Computed values

[hybrid DFT (HSE06)] interstitial H near the interface of amorphous Al2O3 on amorphous InGa3Zn2O8, 0.6 Å into the amorphous InGa3Zn2O8 from interface 1, bonded to 1 O at charge +1, bonded to 1 Ga + 1 Zn at charge -1 (remark: one site in one model; one charge is only metastable; the H stays a proton, with its electrons on the stack's own atoms; not converged with the cell's size; this method missed its lab check): ε(+1/0) − E_VBM, a-InGa3Zn2O8 = 5.34 eV, separation between the amorphous InGa3Zn2O8 conduction-band edge and the +1/0 trap level, EC − Et = -2.48 eV, ε(+1/0) − E_VBM, a-Al2O3 = 5.08 eV, separation between the amorphous Al2O3 conduction-band edge and the +1/0 trap level, EC − Et = 0.35 eV
[PBE0-D3(BJ)] gaseous VI4: permanent electric dipole moment = 0.00 D, highest occupied molecular orbital (HOMO) energy = -7.31 eV, calculated energy difference between the LUMO and the HOMO = 2.71 eV, ZPE correction to the electronic energy = 8.5 kJ mol⁻¹, entropy at 298 K and standard pressure = 424 J/(mol K), harmonic frequency of the strongest IR band = 316 cm-1
[ωB97X-D3(BJ)] the transition state of the gas-phase reaction HfCpCl3 + Si(NH2)3 → HfCpCl2 + SiCl(NH2)3, doublet path; second reactant: a molecular model of a K centre, which is a threefold Si with an unpaired electron; surface modeled: silicon nitride (remark: another of the model's groups binds in the highest saddle, which may lie too low): net spin population on the first reactant fragment = 0.76
[DFT (PBEsol)] perovskite SrTiO3 with 2 Ba for Sr in 8 formula units, one quasi-random cell, stress-free, space group Cm, pseudocubic axes a ≤ b ≤ c (remark: not checked against measurements; omits the quantum motion that keeps real SrTiO3 non-polar; includes local shifts around the defects): mean polar displacement Δ_Ti along a = 0.042 Å, average polar displacement of Ti along b = 0.071 Å, c component of the average Ti polar displacement = 0.071 Å
[transition-state theory on optB88-vdW//r2SCAN+rVV10] amorphous SiO2 with 4.1 OH per 100 Å² of surface, reaction [C2H3O2]* + RuCp2 → C5H5* + [C2H3O2]Ru(C5H5) (RuCp2 = bis(cyclopentadienyl)ruthenium) at a full inhibitor layer of acetic acid (bound by AcOH + OH* → C2H3O2* + H2O; 3.4 per nm²), less one molecule per cell,, surface cell area 1.45 nm², p = 10 Pa (remark: not checked against measurements; from a constrained structure, not a true saddle; one patch of a glass that a learned potential made; the slab has a lower form; with estimated vibrations): log10(k/s⁻¹) from the adsorbed state at 250 °C = -14.6
[rev-vdW-DF2] the reaction chain-C6* → CCCC* + C2* on Si-terminated CoSi2(111), chain-C6: a chain of bare carbon atoms (remark: the surface itself rearranges): dTS(C–C) of the breaking bond = 2.25 Å, modulus of the imaginary harmonic frequency of the transition structure on a rigid slab = 315 cm-1, net Bader charge on the adsorbate in the activated complex = -4.77 e, zero-point vibrational energy correction to the forward reaction barrier = -0.07 eV
[r2SCAN-D4//ωB97X-D3(BJ)] gas-phase ion-pair formation e⁻ + RuMe(CO) → RuMe⁻ + CO⁺ + e⁻ (remark: not checked against measurements): thermodynamic energy threshold E_thr at 0 K = 15.51 eV
[DFT (r2SCAN)] a-InGaZnO (In:Ga:Zn = 1:3:6), O atom (bonded to 1 Ga and 3 Zn; 3.58 Å from the defect) at an O vacancy (charge +2; the missing O was bonded to 1 In and 2 Zn; nearest metals In at 2.3 Å, Zn at 2.6 Å, Zn at 2.9 Å, Zn at 2.9 Å and Zn at 3.1 Å) (remark: not checked against measurements; a learned potential made the glass; without the cell's charged background, about 0.2 eV higher per unit of positive charge; with the core hole its sign may differ): O 1s binding energy shift without final-state effects, relative to the O average in the defect-free film = 0.39 eV, initial-state oxygen 1s core-electron binding energy minus that of the same atom without the defect = 0.00 eV